Computed values

Calculations on V3Si2 [P4/mbm] with DFT (PBEsol) yield a bulk modulus of 200 GPa. With DFT (r2SCAN), we obtain for Y2Cu3Si [P21/m] a density of 6.14 g/cm³, an energy above competing phases of 28 meV/atom, a cohesive energy of 4.56 eV/atom and a states at Fermi level of 0.40 per eV per atom. With the study of a defect in HSE06 (with r2SCAN+rVV10's lattice and size correction), we obtain for a Hf-on-Sb substitution (HfSb) in Bi4Sb2S9 [C2/c] a defect's donor level by HSE06, below the conduction-band bottom of 0.10 eV and a defect's deepest level by HSE06, from the nearer band edge of 0.10 eV. With DFT (r2SCAN), we obtain for Zr3P (120) [P4_2/n] a surface energy of 1.87 J/m². With DFT (r2SCAN), we obtain for Li2Sr2Nb3O10 [I4/mmm] a density of 5.03 g/cm³, an energy above competing phases of 10 meV/atom, a cohesive energy of 6.19 eV/atom and a states at Fermi level of 0.18 per eV per atom. With the study of doping limits (r2SCAN, against HSE06's band edges), we obtain for Zn4SeS3 [P-43m] a n-type doping limit below the conduction-band bottom of 0.027 eV and a p-type doping limit above the valence-band top of -0.30 eV. Calculations on Au2O(SeO3)2 [Pba2] with r2SCAN+D4 yield a density of 6.91 g/cm³ and an energy above competing phases of 4 meV/atom. Calculations on a single copper impurity atom in Ta5B6 [Cmmm] with DFT (r2SCAN) yield a heat of solution of Cu of 1.47 eV, a heat of solution of Cu at saturation of 1.47 eV, a change of volume by one atom of Cu of 7.5 Å³ and an excess of the heat at saturation over that from the element of 0.00 eV. Calculations on CoNi7Si8 [P-1] with DFT (r2SCAN) yield a density of 6.08 g/cm³, an energy above competing phases of 2 meV/atom, a cohesive energy of 5.14 eV/atom and a states at Fermi level of 0.24 per eV per atom. With DFT (r2SCAN), we obtain for Sc5C [R-3m] (remark: the magnetic order is undecided) a largest atomic moment of 0.66 μB, a magnetisation of 0.21 T, a size of the spin polarisation at Fermi level of 6 % and a lead of parallel spins over the best other order of 2 meV per magnetic atom. Calculations on Pd on In's site in ZnIn2SnP4 [I-42m] with the study of a defect (r2SCAN, against HSE06's band edges) yield a defect's formation energy in mid-gap, under the growth that favours it of 2.24 eV. Calculations on PrAg8Al4 (101) [I4/mmm] with DFT (r2SCAN) yield an adsorption energy of whole H2 in r2SCAN of -0.18 eV. Calculations on ZnO [F-43m] with derived from HSE06, and from the study of doping limits (r2SCAN, against HSE06's band edges) yield a span between the two doping limits of 4.48 eV. With r2SCAN+rVV10, we obtain for Sc4HfN4 [I4/m] a volume of 12.7 Å³ per atom. Calculations on NdZnSbO (102) [P4/nmm] with r2SCAN+rVV10 (remark: 4f levels left out) yield a semilocal electron affinity of 3.40 eV and a semilocal ionisation energy of 3.85 eV. With the study of adsorption in HSE06 (starting from r2SCAN's structures), we obtain for BaPd5Sn3 (001) [Cmcm] an adsorption energy of H by HSE06 of -0.468 eV, an adsorption energy of CO by HSE06 of -1.27 eV and an adsorption energy of H less that of CO by HSE06 of 0.80 eV.